## Cu3AsSe4 in Pc
GGA-PBEsol results
average volume per atom: 20.3 Å³/atom